First-principles data

Ru(hfac)2(CO)2 adsorbed on Ru(0001) precovered with 23.9 B per nm², 1.59 nm² cell, hfac: hexafluoroacetylacetonate by RPBE//rev-vdW-DF2 (remark: the same calculation in rev-vdW-DF2 missed its lab check on clean surfaces; the search may have missed a lower arrangement of the layer) => surface binding energy of the adsorbate, Eb (negative if bound) 0.59 eV
hydroxyl-terminated α-Al₂O₃(0001) at a bridging OH coverage of 15.3 nm⁻², C atom (in a molecule with no bond to the surface; bonded to O and 3 C; one of 4 alike) of intact adsorbed Hf(OtBu)4, coverage 0.73 × 10¹⁴ cm⁻² by HSE06 ΔSCF on r²SCAN+rVV10 geometries (remark: its lab check passed, but had no case like this) => EB(C 1s) (adsorbate-free surface E_vac = 0, calibrated to one experimental line) 291.20 eV